According to DFT-HSE06, a complex of Ti on the Si site and S on the C site in 4H-SiC (4H polytype, charge 0, spin 1, on the quasi-cubic site of C and the quasi-cubic site of Si, about C3v symmetry, nucleus: S with 3 Si at 2.16 to 2.17 Å and 1 Ti at 2.31 Å, part of the defect, 2.31 Å from the atom with the most spin) (remark: the isotropic part lacks core polarization) has a smallest-magnitude principal value of the ³³S hyperfine tensor of -13.5 MHz, a ³³S HFC tensor principal component (intermediate in magnitude) of -13.5 MHz and a sulfur-33 hyperfine interaction principal value of greatest magnitude of -13.6 MHz.

At the DFT-HSE06 level, S on the O site in α-Al<sub>2</sub>O<sub>3</sub> in R-3c (charge +1, spin 1/2, about C2 symmetry, nucleus: S with 4 Al at 2.13 to 2.28 Å, part of the defect and with the most spin) (remark: this charge is never the stable one; the isotropic part lacks core polarization) shows a smallest-magnitude principal value of the ³³S hyperfine tensor of -46.8 MHz, a ³³S HFC tensor principal component (intermediate in magnitude) of -47.3 MHz and a sulfur-33 hyperfine interaction principal value of greatest magnitude of 170 MHz.

At the DFT-HSE06 level, a complex of a substitutional S atom and a substitutional N atom in cubic diamond (C) (charge 0, spin 1/2, about Cs symmetry, nucleus: S with 3 C at 1.67 to 1.77 Å, part of the defect and with the most spin) (remark: this charge is never the stable one; the isotropic part lacks core polarization) shows a smallest-magnitude principal value of the ³³S hyperfine tensor of -14.2 MHz, a ³³S HFC tensor principal component (intermediate in magnitude) of -19.9 MHz and a sulfur-33 hyperfine interaction principal value of greatest magnitude of 49.9 MHz.

At the DFT-HSE06 level, S on O's site next to interstitial H in monoclinic HfO2 in P21/c (charge 0, spin 1/2, on the O site with 3 Hf at a mean 2.08 Å, about C1 symmetry, nucleus: S with 1 H at 1.84 Å and 3 Hf at 2.39 to 2.57 Å, part of the defect, 1.84 Å from the atom with the most spin) (remark: this charge is never the stable one; the isotropic part lacks core polarization) shows a smallest-magnitude principal value of the ³³S hyperfine tensor of -12.6 MHz, a ³³S HFC tensor principal component (intermediate in magnitude) of -13.6 MHz and a sulfur-33 hyperfine interaction principal value of greatest magnitude of 86.3 MHz.